{"compound": "Y3Mg3Ag2", "space_group": "P-62m", "method": "r2SCAN", "interband part of Im ε(ω) at a photon energy of 3 eV": 7.6, "interband part of Im ε(ω) at a photon energy of 5 eV": 4.7}
{"compound": "AuBiSb", "space_group": "P213", "method": "r²SCAN+rVV10", "interband part of Im ε(ω) at a photon energy of 3 eV": 17, "interband part of Im ε(ω) at a photon energy of 5 eV": 4.9}
{"compound": "BaSn2", "space_group": "Fd-3m", "method": "r2SCAN", "interband part of Im ε(ω) at a photon energy of 0.5 eV": 148, "interband part of Im ε(ω) at a photon energy of 0.75 eV": 43, "interband part of Im ε(ω) at a photon energy of 1 eV": 24, "interband part of Im ε(ω) at a photon energy of 1.25 eV": 12, "interband part of Im ε(ω) at a photon energy of 1.5 eV": 11, "interband part of Im ε(ω) at a photon energy of 2 eV": 10}
{"compound": "PtTi6N4", "space_group": "Cmcm", "method": "r2SCAN", "interband part of Im ε(ω) at a photon energy of 3 eV": 10, "interband part of Im ε(ω) at a photon energy of 5 eV": 8.8}
{"compound": "Y2MgRh4Ga3", "space_group": "P-4m2", "method": "r2SCAN", "interband part of Im ε(ω) at a photon energy of 0.5 eV": 52, "interband part of Im ε(ω) at a photon energy of 0.75 eV": 48, "interband part of Im ε(ω) at a photon energy of 1 eV": 36, "interband part of Im ε(ω) at a photon energy of 1.25 eV": 28, "interband part of Im ε(ω) at a photon energy of 1.5 eV": 27, "interband part of Im ε(ω) at a photon energy of 2 eV": 18}
{"compound": "UOBr", "space_group": "R-3m", "method": "r²SCAN+rVV10", "interband part of Im ε(ω) at a photon energy of 0.5 eV": 6.6, "interband part of Im ε(ω) at a photon energy of 0.75 eV": 4.8, "interband part of Im ε(ω) at a photon energy of 1 eV": 3.9, "interband part of Im ε(ω) at a photon energy of 1.25 eV": 3.2, "interband part of Im ε(ω) at a photon energy of 1.5 eV": 4.6, "interband part of Im ε(ω) at a photon energy of 2 eV": 4.5}
{"compound": "BaCaZnIn", "space_group": "F-43m", "method": "r2SCAN", "interband part of Im ε(ω) at a photon energy of 0.5 eV": 42, "interband part of Im ε(ω) at a photon energy of 0.75 eV": 30, "interband part of Im ε(ω) at a photon energy of 1 eV": 26, "interband part of Im ε(ω) at a photon energy of 1.25 eV": 22, "interband part of Im ε(ω) at a photon energy of 1.5 eV": 14, "interband part of Im ε(ω) at a photon energy of 2 eV": 16}
{"compound": "Cu3AgIn", "space_group": "C2/m", "method": "r2SCAN", "interband part of Im ε(ω) at a photon energy of 0.5 eV": 121, "interband part of Im ε(ω) at a photon energy of 0.75 eV": 79, "interband part of Im ε(ω) at a photon energy of 1 eV": 45, "interband part of Im ε(ω) at a photon energy of 1.25 eV": 36, "interband part of Im ε(ω) at a photon energy of 1.5 eV": 23, "interband part of Im ε(ω) at a photon energy of 2 eV": 12}
{"compound": "Cu2PdTe6", "space_group": "P-31m", "method": "r²SCAN+rVV10", "interband part of Im ε(ω) at a photon energy of 3 eV": 4.1, "interband part of Im ε(ω) at a photon energy of 5 eV": 4.5}
{"compound": "Sr3Pd2Zn9", "space_group": "Immm", "method": "r2SCAN", "interband part of Im ε(ω) at a photon energy of 0.5 eV": 95, "interband part of Im ε(ω) at a photon energy of 0.75 eV": 58, "interband part of Im ε(ω) at a photon energy of 1 eV": 36, "interband part of Im ε(ω) at a photon energy of 1.25 eV": 26, "interband part of Im ε(ω) at a photon energy of 1.5 eV": 22, "interband part of Im ε(ω) at a photon energy of 2 eV": 13}
{"compound": "Rh7Sn3", "space_group": "C2/m", "method": "r2SCAN", "interband part of Im ε(ω) at a photon energy of 3 eV": 13, "interband part of Im ε(ω) at a photon energy of 5 eV": 7.2}
{"compound": "Hf2IrPd", "space_group": "C2/m", "method": "r2SCAN", "interband part of Im ε(ω) at a photon energy of 0.5 eV": 73, "interband part of Im ε(ω) at a photon energy of 0.75 eV": 40, "interband part of Im ε(ω) at a photon energy of 1 eV": 32, "interband part of Im ε(ω) at a photon energy of 1.25 eV": 27, "interband part of Im ε(ω) at a photon energy of 1.5 eV": 21, "interband part of Im ε(ω) at a photon energy of 2 eV": 19}
{"compound": "BaNi2Ge", "space_group": "Pmmn", "method": "r2SCAN", "interband part of Im ε(ω) at a photon energy of 0.5 eV": 19, "interband part of Im ε(ω) at a photon energy of 0.75 eV": 21, "interband part of Im ε(ω) at a photon energy of 1 eV": 28, "interband part of Im ε(ω) at a photon energy of 1.25 eV": 20, "interband part of Im ε(ω) at a photon energy of 1.5 eV": 20, "interband part of Im ε(ω) at a photon energy of 2 eV": 14}
{"compound": "CuAgSn", "space_group": "F-43m", "method": "r2SCAN", "interband part of Im ε(ω) at a photon energy of 0.5 eV": 26, "interband part of Im ε(ω) at a photon energy of 0.75 eV": 45, "interband part of Im ε(ω) at a photon energy of 1 eV": 27, "interband part of Im ε(ω) at a photon energy of 1.25 eV": 10, "interband part of Im ε(ω) at a photon energy of 1.5 eV": 5.2, "interband part of Im ε(ω) at a photon energy of 2 eV": 3.0}
{"compound": "AgAuSe2", "space_group": "C2/m", "method": "r2SCAN", "interband part of Im ε(ω) at a photon energy of 3 eV": 6.4, "interband part of Im ε(ω) at a photon energy of 5 eV": 9.9}
{"compound": "Sc6Ge2P3Se", "space_group": "C2/m", "method": "r2SCAN", "interband part of Im ε(ω) at a photon energy of 3 eV": 13, "interband part of Im ε(ω) at a photon energy of 5 eV": 8.0}